Computed values

Task: estimate the r²SCAN result for Sn3PbCo3Mn [R3].
Answer: net magnetic moment 0.73 μB/atom